Calculated properties

| Formula | Functional | Remark | Result |
|---|---|---|---|
| elementary step COOH* + * → CO2* + H* on Ru(0001) | rev-vdW-DF2 | this method missed its lab check | activation barrier from the adsorbed reactant 0.95 eV |
| CH3CH* → CH3* + CH* on hex. MoSi2(10-11) (Si-term.) | optB88-vdW//rev-vdW-DF2 | the same calculation in rev-vdW-DF2 missed its lab check | activation barrier from the adsorbed reactant 1.79 eV |
| cyclo[CH2CH2CH2CH2CH2CH2]* → cyclo[CH2CH2CH2CH2CH2CH]* + H* on Rh(111) | r²SCAN+rVV10//rev-vdW-DF2 | the same calculation in rev-vdW-DF2 missed its lab check; the slab's lower magnetic state isn't used | activation barrier from the adsorbed reactant 0.62 eV; energy of the transition state relative to the gas-phase reactant -0.32 eV |
| CH2CH* dissociation into CH2* + CH* on the nitrogen-terminated (10-11) surface of ε-TaN | RPBE//rev-vdW-DF2 | - | activation barrier from the adsorbed reactant 0.91 eV |
| elementary step SiI3N(CH3)2* → N(CH3)2* + SiI3* over silicon-terminated ZrSi2(021) indexed with c < a < b | r²SCAN+rVV10//rev-vdW-DF2 | the same calculation in rev-vdW-DF2 missed its lab check; the path may rise further; only an estimate, as no saddle converged | activation barrier from the adsorbed reactant 0.07 eV; energy of the transition state relative to the gas-phase reactant -0.91 eV |
| elementary step MoCl5* + * → MoCl4* + Cl* on Mo(110) | RPBE//rev-vdW-DF2 | the path may rise further; it probably has a faster way to split; only an estimate, as no saddle converged; further bonds break past the saddle; the top lies below the separated reactants or products | activation barrier from the adsorbed reactant -0.07 eV; energy of the transition state relative to the gas-phase reactant -4.16 eV |
| scission of HCl* to Cl* + H* on MnP-structured RhSi(011) with Si termination (axes b < a < c) | r²SCAN+rVV10//rev-vdW-DF2 | the same calculation in rev-vdW-DF2 missed its lab check | activation barrier from the adsorbed reactant 0.11 eV; energy of the transition state relative to the gas-phase reactant -0.26 eV |
| reaction Ti(N(CH3)2)2(NH2)Cl2* → Ti(N(CH3)2)2(NH2)Cl* + Cl* on N/Ti-terminated TiN(100) | optB88-vdW//rev-vdW-DF2 | the same calculation in rev-vdW-DF2 missed its lab check | activation barrier from the adsorbed reactant 0.56 eV |
| reaction NiCp(NO)* → Ni(Cp)* + NO* on Ni(111) | RPBE//rev-vdW-DF2 | - | activation barrier from the adsorbed reactant 0.38 eV; energy of the transition state relative to the gas-phase reactant -0.18 eV |
| cyclo[CH(SiCl2)CHCHCHCH](a) → cyclo[CH(SiCl)CHCHCHCH](a) + Cl(a) step on a NiSi2(111) slab with Si termination | optB88-vdW//rev-vdW-DF2 | the same calculation in rev-vdW-DF2 missed its lab check | activation barrier from the adsorbed reactant 0.96 eV |
| reaction Al(CH3CH(CH2)CH3)(Cp)* → Al(CH3CH(CH2)CH3)* + (Cp)* on Al-terminated Al3Ta(110) | rev-vdW-DF2 | this method missed its lab check | activation barrier from the adsorbed reactant 0.57 eV |
| the reaction SiCl3OC(CH3)(CHC(CH3)(O))* → SiCl2OC(CH3)(CHC(CH3)(O))* + Cl* on Ru/Si-terminated CsCl-type RuSi(110) | optB88-vdW//rev-vdW-DF2 | the same calculation in rev-vdW-DF2 missed its lab check; a lower, chelated state may have been missed | activation barrier from the adsorbed reactant 0.79 eV |